Calculated properties

With RPBE, we obtain for W at the Σ5 [001] symmetric tilt grain boundary with (210) boundary plane in fcc Ir (solute coverage of 1.21 nm⁻²) (remark: the same calculation in r2SCAN missed its lab check) a strongest-binding-site segregation energy, relative to the most stable site in bulk Ir (negative if bound) of -0.10 eV.